Simulation summary

crystal  space group  system  method  remark  result
Fr9BiSb2  Immm  -  DFT-PBEsol  -  highest zone-center phonon frequency of the computed cell 64.17 cm^-1; E_mix (ref. Fr3Bi and Fr3Sb, both Fm-3m) 0.257 meV per atom
Nb4AlB  P4/mcc  (101) facet, 5.8 Å thick  DFT-PBEsol  -  DOS within ~0.2 eV of E_F 0.932 states/eV per atom
FeAl2B2  P4/mbm  neutral aluminum vacancy defect, 40 atoms per supercell, pure elements as reference  DFT-r2SCAN  doubtful: it includes the strain energy of another functional's geometry  defect formation energy 2.92 eV
Ba6Ni5O15  R32  platinum atom occupying a nickel lattice site (site 2 of 3), 1 out of 5  SOGGA11  doubtful: it includes the strain energy of another functional's geometry  substitution energy 0.31 eV
Mo4Se7S  R3m  sheet, 1 layer  rev-vdW-DF2  -  calculated band gap 1.52 eV
Ir4Co  -  (0001)-cut slab, ~11 Å slab cut parallel to {111} of the cubic parent structure, with Pt occupying the outermost Ir sites  PBEsol+DMFT  -  maximum PM-phase persistent d-shell moment 0.741 μ_B; highest instantaneous on-site magnetic moment of the d electrons 1.606 μ_B; QP mass enhancement 1.580
Hf5GaSb3  P6_3/mcm  aluminum atom occupying a gallium lattice site, 1 out of 4  OFR2  doubtful: it includes the strain energy of another functional's geometry  substitution energy 0.66 eV
ordered HfSe0.5Te1.5  Pm  two-dimensional structure, layer count 3  DFT-r2SCAN  -  workfunction 4.89 eV